WC-type tantalum mononitride | r2SCAN+SOC | density of states within about 0.4 eV of the Fermi level: 0.033 states/eV per atom
rock-salt lanthanum phosphide in Fm-3m, Ca on the La site (Ca_La), 1 in 16 | AM05 (remark: doubtful) | density of states within about 0.4 eV of the Fermi level: 0.242 states/eV per atom
CrMo3C2N2 in P-6m2, neutral missing C atom (V_C), 32-atom cell | PBE | density of states within about 0.4 eV of the Fermi level: 0.473 states/eV per atom
fluorite-type Al2Au | PBEsol | density of states within about 0.4 eV of the Fermi level: 0.296 states/eV per atom
HfWN in P31m, C substituting for N (site 1 of 2), 11.1% C | LDA | density of states within about 0.4 eV of the Fermi level: 0.307 states/eV per atom
B2 nickel monoaluminide | PBEsol | density of states within about 0.4 eV of the Fermi level: 0.440 states/eV per atom
SnGe3 in P63mc, Ga substituting for Ge (next to 3 Ge and 1 Sn), 4.17% Ga | r2SCAN | density of states within about 0.4 eV of the Fermi level: 0.119 states/eV per atom
CaMg14Mn in Amm2, neutral missing Mg atom (V_Mg) (site 6 of 7), 32-atom cell | PBEsol | density of states within about 0.4 eV of the Fermi level: 0.521 states/eV per atom | spin polarisation near the Fermi level: -17.78 % | net spin moment of the cell: 7.416 μB | largest spin moment on one atom: 3.719 μB